First-principles data

Formula, Space group, Case, Functional, Remark, Result
low-density a-InGaZnO4 model with ρ = 4.75 g·cm⁻³, -, "Ga atom (neighbours O at 1.82, 1.82 and 1.91 Å; H at 1.58 Å; nearest metal Zn at 2.96 Å; 1.58 Å from the defect) at an O vacancy holding one H (charge +1; as H on metal; the missing O was bonded to 1 In, 2 Ga and 1 Zn; nearest metals Ga at 1.9 Å, Ga at 2.2 Å, In at 2.3 Å, Zn at 2.5 Å and Ga at 3.0 Å)", r²SCAN ΔSCF, "not checked against measurements; a learned potential made the glass; without the cell's charged background, about 0.2 eV higher per unit of positive charge", core-level Ga 2p binding-energy shift (relative to its element's mean in the defect-free film) 0.18 eV
Rh_W in a-Ru46W28N26, -, averaged over sites, DFT (r2SCAN), not checked against measurements; a learned potential made the glass; only 2 sites gave a value, substitution energy (against bulk Rh and bulk W) 0.89 eV
hexagonal ruthenium, P6_3/mmc, "freestanding 0.85-nm-thick (0001)-oriented thin film, 4-monolayer film, J ∥ [11-20], 300 K", RPBE on rescaled r²SCAN geometries, not checked against measurements, ballistic conductance per width (Fermi level shifted by -0.2 eV) 19.8 G₀/nm; ballistic conductance per width (Fermi level shifted by -0.1 eV) 19.4 G₀/nm; ballistic conductance per width (Fermi level shifted by +0.1 eV) 19.4 G₀/nm; ballistic conductance per width (Fermi level shifted by +0.2 eV) 17.4 G₀/nm
Co-doped polar orthorhombic ZrO2 (Pca2₁) with Co on 6.25% of cation sites and charge-compensating vacancies on 3.12% of O sites, -, "fully relaxed, one Zr30Co2O62 special quasirandom structure (SQS), single-domain, x_1 along the long axis and x_3 along P, with P referenced to fluorite", DFT-PBEsol, not checked against measurements, piezoelectric constant e33 -1.30 C/m²; piezoelectric constant e31 -1.42 C/m²; piezoelectric constant e32 -1.77 C/m²; piezoelectric constant e15 -0.21 C/m²; piezoelectric constant e24 0.65 C/m²
CpH adsorbed on N/Ti-terminated TiN(100), -, -, r²SCAN+rVV10//rev-vdW-DF2, the same calculation in rev-vdW-DF2 missed its lab check, adsorption energy (negative if bound) -0.83 eV; formation energy (against CH4(g) and H2(g)) 5.93 eV
InP, F-43m, "coherent twin boundary on (111), a rotation twin, under 3% compressive strain along the plane's normal, counting the work against that constant stress", LDA on r²SCAN geometries, not checked against measurements, fault energy 14.2 mJ/m²
hexagonal La3MgBi5, P6_3/mcm, cell and coordinates from the r²SCAN meta-GGA, r²SCAN+SOC, "without dispersion, so weakly bound layers or chains may lie too far apart", "product ρλ of resistivity and mean free path (constant mean free path, along a) 71.9 ×10⁻¹⁶ Ω m²; product ρλ of resistivity and mean free path (constant mean free path, along c) 36.5 ×10⁻¹⁶ Ω m²; product ρλ of resistivity and mean free path (constant mean free path, from the conductivity's mean over directions) 54.3 ×10⁻¹⁶ Ω m²"
non-crystalline In–Ga–Zn oxide with [In]:[Ga]:[Zn] = 1:4:1, -, "Ga atom (neighbours O at 1.83, 1.85 and 1.86 Å; H at 1.70 Å; nearest metal Ga at 2.99 Å; 1.7 Å from the defect) at an O vacancy holding one H (charge +1; as H on metal; the missing O was bonded to 1 In and 2 Ga; nearest metals Ga at 1.7 Å, Ga at 1.9 Å, In at 2.2 Å, Ga at 3.4 Å and In at 3.4 Å)", HSE06 on r²SCAN geometries, such values missed their lab check; a learned potential made the glass, quadrupole coupling C_Q of ⁷¹Ga -27.3 MHz; field-gradient asymmetry η 0.69